According to HSE06 hybrid DFT, Bi substituting for Ti (site 3 of 4) in Ti5Nb3CN7 in Cm (1 in 10) (remark: doubtful: it includes the strain energy of another functional's geometry) has a substitution energy of 8.71 eV. According to PBEsol+DMFT, CrMn2Pt in P4/mmm has a largest lasting moment of a d shell in the paramagnet of 1.585 μB and a largest instantaneous moment of a d shell of 2.569 μB. At the r2SCAN+SOC level, K substituting for La (next to 3 As, 2 Bi and 1 Te) in La6BiAs3Te2 in P-1 (1 in 18) (remark: doubtful: it includes the strain energy of another functional's geometry) shows a substitution energy of 2.07 eV. At the PET-OMat-S (machine-learned potential) level, Mo_{V} in Ta2NbVN4 in P-6m2 (substituted fraction x = 1/4) shows a substitution energy of 1.18 eV.